First-principles data

crystal & space group & case & theory & remark & vacuum work function [eV] \\
\hline
TiV6Mn2 & #12 & (100) surface plane, t_film = 17.6 Å & HSE & - & 3.92 \\
VCo8 & #139 & (110) surface plane, t_film = 15.7 Å & r²SCAN & doubtful & 4.29 \\
RhPd & #164 & (0001) surface plane, t_film = 8.9 Å & GGA-PBEsol & - & 5.24 \\
AgAuPdSn & #156 & (11-20) surface plane, t_film = 7.7 Å & HSE & - & 4.30 \\
Ag8Al & I4/mmm & (100) surface, 4.3 Å film & GGA-PBEsol & doubtful & 4.31 \\
CaNiSi3 & #107 & (100) surface plane, t_film = 4.0 Å & GGA-PBEsol & - & 4.21 \\
Ti2Co3Ga & #164 & (10-10) surface plane, t_film = 3.5 Å & r²SCAN & doubtful & 3.94 \\
Sc5Si3 & I4/mcm & (101) surface, 11.9 Å film & r²SCAN & - & 3.41 \\
FeSn & - & (10-11) film, about 8 Å thick, with Ge for the outermost Sn & HSE & doubtful & 4.50 \\
LaPd4Sn2 & #140 & (101) surface plane, t_film = 14.6 Å & r²SCAN+D3(BJ)-ATM & - & 4.05 \\
Ca2LaIr & #62 & (100) surface plane, t_film = 7.5 Å & mBEEF & - & 2.68 \\
GaSn2Bi & #122 & (110) surface plane, t_film = 4.5 Å & WC & - & 4.03 \\
V5Sb4 & #87 & (110) surface plane, t_film = 20.7 Å & optPBE-vdW & - & 4.50 \\
HfMoN2 & #62 & (100) surface plane, t_film = 8.1 Å & r²SCAN & doubtful: the cell's symmetry or starting geometry may have kept it from a lower structure & 4.47 \\
Nb2S & #129 & (100) surface plane, t_film = 6.7 Å & r²SCAN & - & 4.10 \\
half-Heusler MgPdSb & #216 & (110) surface plane, t_film = 19.9 Å & GGA-PBEsol & - & 4.41 \\